| Compound | Space group | Method | Result |
|---|---|---|---|
| AgReF₆ | R-3 | DFT-PBEsol | calculated band gap 0.0 eV |
| InPtMg | F-43m | RPA@r2SCAN | enthalpy of formation -0.6 eV per atom |